First-principles data

| Compound | Symmetry | Case | Method | Seebeck coefficient at 600 K (doping 1e+18 per cm³) [μV/K] | Seebeck coefficient at 600 K (doping 1e+19 per cm³) [μV/K] | Seebeck coefficient at 600 K (doping 1e+20 per cm³) [μV/K] | Seebeck coefficient at 600 K (doping 1e+21 per cm³) [μV/K] |
|---|---|---|---|---|---|---|---|
| SrPtGeO<sub>5</sub> | C2/c | CB electrons | HSE06 + SOC | -585 | -388 | -199 | -68 |